Calculated properties

* amorphous oxide of In and Zn in the atomic ratio 1:3, In atom (bonded to 5 O; 3.82 Å from the defect) at an O vacancy holding one H (charge +1; as H on metal; the missing O was bonded to 4 Zn; nearest metals Zn at 1.9 Å, Zn at 2.0 Å, Zn at 2.0 Å, Zn at 3.0 Å and Zn at 3.5 Å): r2SCAN meta-GGA (remark: such values missed their lab check, which had only other elements; a learned potential made the glass; the sign means little, as η is near 1) quadrupole coupling constant C_Q of ¹¹⁵In 298 MHz, quadrupole asymmetry parameter η 0.99
* amorphous In-Ga-Zn oxide (In:Ga:Zn = 1:2:1), In atom (bonded to 6 O; 2.64 Å from the defect) at interstitial H (charge +1; as a hydroxyl; nearest metals Zn at 2.3 Å, In at 2.4 Å, Ga at 2.6 Å, In at 2.6 Å and Ga at 2.8 Å): LAK on r2SCAN geometries (remark: such values missed their lab check, which had only other elements; a learned potential made the glass) quadrupole coupling constant C_Q of ¹¹⁵In 155 MHz
* amorphous In-Ga-Zn oxide (In:Ga:Zn = 3:2:1), In atom (bonded to 5 O at 2.08 to 2.25 Å), defect-free, quenched sample 7: LAK on r2SCAN geometries (remark: such values missed their lab check, which had only other elements; a learned potential made the glass) quadrupole coupling constant C_Q of ¹¹⁵In 210 MHz
* non-crystalline In–Ga–Zn oxide with [In]:[Ga]:[Zn] = 1:3:6, In atom (neighbours O at 2.05, 2.05, 2.10 and 2.17 Å; nearest metal Ga at 3.22 Å; 2.55 Å from the defect) at an O vacancy (charge +2; the missing O was bonded to 3 In and 1 Zn; nearest metals Zn at 2.4 Å, In at 2.4 Å, In at 2.5 Å, In at 2.7 Å and In at 2.9 Å): LAK on r2SCAN geometries (remark: such values missed their lab check, which had only other elements; a learned potential made the glass; includes a lasting rearrangement of the glass) quadrupole coupling constant C_Q of ¹¹⁵In -233 MHz, quadrupole asymmetry parameter η 0.80
* amorphous In2O3, In atom (bonded to 6 O; 3.53 Å from the defect) at an O vacancy (charge 0; the missing O was bonded to 4 In; nearest metals In at 2.0 Å, In at 2.2 Å, In at 2.5 Å, In at 2.5 Å and In at 3.4 Å): LAK on r2SCAN geometries (remark: such values missed their lab check, which had only other elements; a learned potential made the glass; it may ionize in a larger cell) quadrupole coupling constant C_Q of ¹¹⁵In -196 MHz
* non-crystalline In–Ga–Zn oxide with [In]:[Ga]:[Zn] = 1:1:2, In atom (bonded to 5 O; to 6 O without the defect; 2.33 Å from the defect) at an O vacancy (charge +2; the missing O was bonded to 2 In and 1 Ga; nearest metals In at 2.3 Å, In at 2.3 Å, Ga at 3.2 Å, Ga at 3.3 Å and Ga at 3.3 Å): LAK on r2SCAN geometries (remark: such values missed their lab check, which had only other elements; a learned potential made the glass; includes a lasting rearrangement of the glass) quadrupole coupling constant C_Q of ¹¹⁵In 288 MHz
* amorphous InGaZnO4 cooled from the melt at 3 K/ps, In atom (bonded to 6 O; 3.49 Å from the defect) at an O vacancy holding one H (charge -1; as H on metal; the missing O was bonded to 3 Ga; nearest metals Ga at 1.7 Å, Ga at 2.0 Å, Ga at 2.2 Å, Ga at 3.0 Å and Zn at 3.3 Å): LAK on r2SCAN geometries (remark: such values missed their lab check, which had only other elements; a learned potential made the glass; metals trap two of the electrons, and in HSE06 such forms are almost never as stable as charge +1) quadrupole coupling constant C_Q of ¹¹⁵In -164 MHz
* amorphous oxide of In and Zn in the atomic ratio 2:1, In atom (bonded to 6 O; 3.62 Å from the defect) at interstitial H (charge -1; as H on metal; nearest metals In at 1.7 Å, Zn at 1.8 Å, In at 2.1 Å, In at 3.3 Å and In at 3.4 Å): r2SCAN meta-GGA (remark: such values missed their lab check, which had only other elements; a learned potential made the glass; usually not the lowest form at this charge; the sign means little, as η is near 1) quadrupole coupling constant C_Q of ¹¹⁵In 224 MHz, quadrupole asymmetry parameter η 0.91
* amorphous oxide of In and Zn in the atomic ratio 5:1, In atom (bonded to 6 O; 3.90 Å from the defect) at interstitial H (charge -1; as H on metal; nearest metals In at 1.8 Å, In at 1.9 Å, Zn at 2.2 Å, Zn at 3.5 Å and In at 3.5 Å): r2SCAN meta-GGA (remark: such values missed their lab check, which had only other elements; a learned potential made the glass; usually not the lowest form at this charge) quadrupole coupling constant C_Q of ¹¹⁵In 304 MHz, quadrupole asymmetry parameter η 0.82
* amorphous oxide of In and Ga in the atomic ratio 1:2, In atom (with a share of the trapped electrons; neighbours O at 2.09, 2.22, 2.28 and 2.32 Å; nearest metal In at 2.69 Å; 5.01 Å from the defect) at interstitial H (charge -1; as a hydroxyl; nearest metals Ga at 2.4 Å, Ga at 2.6 Å, In at 2.7 Å, Ga at 2.9 Å and In at 2.9 Å): LAK on r2SCAN geometries (remark: such values missed their lab check, which had only other elements; a learned potential made the glass; metals trap two of the electrons, and in HSE06 such forms are almost never as stable as charge +1; includes a lasting rearrangement of the glass) quadrupole coupling constant C_Q of ¹¹⁵In -375 MHz, quadrupole asymmetry parameter η 0.43
* amorphous In-Zn oxide (In:Zn = 1:5), In atom (bonded to 5 O at 2.08 to 2.28 Å), defect-free, quenched sample 3: r2SCAN with semicore states (remark: such values missed their lab check, which had only other elements; a learned potential made the glass) quadrupole coupling constant C_Q of ¹¹⁵In 388 MHz
* non-crystalline In–Ga–Zn oxide with [In]:[Ga]:[Zn] = 3:1:1, In atom (bonded to 5 O; 3.39 Å from the defect) at an O vacancy holding one H (charge +1; as H on metal; the missing O was bonded to 2 In and 2 Zn; nearest metals Zn at 1.7 Å, Zn at 1.8 Å, In at 2.5 Å, In at 2.7 Å and Zn at 3.6 Å): LAK on r2SCAN geometries (remark: such values missed their lab check, which had only other elements; a learned potential made the glass) quadrupole coupling constant C_Q of ¹¹⁵In -209 MHz
* non-crystalline In–Ga–Zn oxide with [In]:[Ga]:[Zn] = 4:1:1, In atom (bonded to 6 O at 2.08 to 2.27 Å), quenched sample no. 6, free of defects: r2SCAN with semicore states (remark: such values missed their lab check, which had only other elements; a learned potential made the glass) quadrupole coupling constant C_Q of ¹¹⁵In -115 MHz
* non-crystalline In–Ga–Zn oxide with [In]:[Ga]:[Zn] = 10:1:1, In atom (bonded to 6 O at 2.10 to 2.28 Å), quenched sample no. 6, free of defects: r2SCAN with semicore states (remark: such values missed their lab check, which had only other elements; a learned potential made the glass; the sign means little, as η is near 1) quadrupole coupling constant C_Q of ¹¹⁵In 179 MHz
* amorphous oxide of In and Ga in the atomic ratio 1:1, In atom (bonded to 6 O at 2.09 to 2.24 Å), quenched sample no. 5, free of defects: r2SCAN with semicore states (remark: such values missed their lab check, which had only other elements; a learned potential made the glass) quadrupole coupling constant C_Q of ¹¹⁵In -181 MHz
* amorphous In-Ga oxide (In:Ga = 3:1), In atom (bonded to 5 O at 2.10 to 2.23 Å), defect-free, quenched sample 7: r2SCAN with semicore states (remark: such values missed their lab check, which had only other elements; a learned potential made the glass) quadrupole coupling constant C_Q of ¹¹⁵In 206 MHz
* amorphous oxide of In and Ga in the atomic ratio 2:1, In atom (bonded to 5 O; to 6 O without the defect; 2.59 Å from the defect) at an O vacancy (charge 0; the missing O was bonded to 2 In and 1 Ga; nearest metals Ga at 1.6 Å, In at 2.0 Å, In at 2.6 Å, In at 3.1 Å and In at 3.4 Å): LAK on r2SCAN geometries (remark: such values missed their lab check, which had only other elements; a learned potential made the glass; the sign means little, as η is near 1) quadrupole coupling constant C_Q of ¹¹⁵In 172 MHz
* amorphous In-Zn oxide (In:Zn = 1:2), In atom (bonded to 5 O and 1 H; to 6 O without the defect; 2.33 Å from the defect) at an O vacancy with one H 2.9 Å away (charge -1; as H on metal; the missing O was bonded to 1 In and 3 Zn; the metals nearest to the vacant site are Zn at 1.5 Å, Zn at 1.6 Å, Zn at 1.9 Å, In at 2.7 Å and In at 2.9 Å): r2SCAN meta-GGA (remark: such values missed their lab check, which had only other elements; a learned potential made the glass; metals trap two of the electrons, and in HSE06 such forms are almost never as stable as charge +1) quadrupole coupling constant C_Q of ¹¹⁵In 297 MHz, quadrupole asymmetry parameter η 0.77
* amorphous oxide of In and Ga in the atomic ratio 1:5, In atom (bonded to 5 O; to 6 O without the defect; 3.62 Å from the defect) at an O vacancy holding one H (charge -1; as H on metal; the missing O was bonded to 1 In and 2 Ga; nearest metals Ga at 1.3 Å, Ga at 2.0 Å, In at 2.2 Å, Ga at 3.5 Å and Ga at 3.6 Å): LAK on r2SCAN geometries (remark: such values missed their lab check, which had only other elements; a learned potential made the glass; metals trap two of the electrons, and in HSE06 such forms are almost never as stable as charge +1) quadrupole coupling constant C_Q of ¹¹⁵In -223 MHz
* non-crystalline In–Ga–Zn oxide with [In]:[Ga]:[Zn] = 5:1:3, In atom (with a share of the trapped electrons; neighbours O at 2.16, 2.29, 2.31, 2.32 and 2.43 Å; nearest metal In at 2.92 Å; 1.91 Å from the defect) at an O vacancy holding one H (charge -1; as H on metal; the missing O was bonded to 4 In; nearest metals In at 1.8 Å, In at 1.9 Å, In at 2.1 Å, In at 2.8 Å and Ga at 3.7 Å): HSE06 on r2SCAN geometries (remark: such values missed their lab check, which had only other elements; a learned potential made the glass; it may ionize in a larger cell; metals trap two of the electrons, and in HSE06 such forms are almost never as stable as charge +1) quadrupole coupling constant C_Q of ¹¹⁵In 215 MHz, quadrupole asymmetry parameter η 0.82
* non-crystalline In–Ga–Zn oxide with [In]:[Ga]:[Zn] = 2:1:2, In atom (bonded to 5 O; to 6 O without the defect; 3.95 Å from the defect) at an O vacancy holding one H (charge +1; as H on metal; the missing O was bonded to 2 Ga and 1 Zn; nearest metals Ga at 1.7 Å, Zn at 2.1 Å, Ga at 2.8 Å, Zn at 2.9 Å and In at 3.4 Å): r2SCAN meta-GGA (remark: such values missed their lab check, which had only other elements; a learned potential made the glass; includes a lasting rearrangement of the glass) quadrupole coupling constant C_Q of ¹¹⁵In 162 MHz, quadrupole asymmetry parameter η 0.58
* amorphous oxide of In and Zn in the atomic ratio 1:1, In atom (bonded to 5 O; 2.77 Å from the defect) at an O vacancy (charge +2; the missing O was bonded to 4 In; nearest metals In at 2.3 Å, In at 2.5 Å, In at 2.7 Å, In at 2.8 Å and Zn at 3.1 Å): HSE06 on r2SCAN geometries (remark: such values missed their lab check, which had only other elements; a learned potential made the glass; includes a lasting rearrangement of the glass) quadrupole coupling constant C_Q of ¹¹⁵In 275 MHz
* non-crystalline In–Ga–Zn oxide with [In]:[Ga]:[Zn] = 2:3:1, In atom (bonded to 6 O at 2.08 to 2.47 Å), quenched sample no. 3, free of defects: LAK on r2SCAN geometries (remark: such values missed their lab check, which had only other elements; a learned potential made the glass) quadrupole coupling constant C_Q of ¹¹⁵In -85 MHz